Computed values

trigonal NbMo2S3Se3 [P3m1, trigonal], +1% uniaxial strain parallel to [1-100] by r2SCAN+rVV10 -> density of states within about 0.2 eV of the Fermi energy 0.305 states/eV per atom
tetragonal platinum nickel silicide (PtNi2Si) [I-4m2, tetragonal] by LDA (remark: doubtful: it includes the strain energy of another functional's geometry) -> ΔEf -0.48 eV/atom
monoclinic tin platinum sulfide (SnPt3S8) [C2/m, monoclinic] by SOGGA (remark: doubtful: it includes the strain energy of another functional's geometry) -> ΔEf -0.44 eV/atom
trigonal rubidium gallium bismuth hydride (RbGaBiH) [P3m1, trigonal] by LDA -> ΔEf -0.31 eV/atom
SrCu [I4/mmm] by r²SCAN -> density of states within about 0.2 eV of the Fermi energy 0.453 states/eV per atom, energy relative to the P63/mmc phase 99.13 meV per atom
SnPbSi6C4Ge4 [Amm2] by HSE -> calculated bandgap energy 0.00 eV
hexagonal NaGaPH [P6_3mc, hexagonal] by r²SCAN -> absorption edge at α = 10 μm⁻¹ 3.218 eV, reflectivity R(λ = 589 nm) 22.45 %, refractive index at 589 nm 2.801, optical constant k at λ = 589 nm 0.000, refractive index at 193 nm 2.107, optical constant k at λ = 193 nm 2.065
monoclinic Ag2BiSbO4 [C2, monoclinic] by HSE -> electron effective mass 0.65 m₀